r2SCAN gives Sc2TiC3 in P-3m1 a volume of 12 Å3/atom.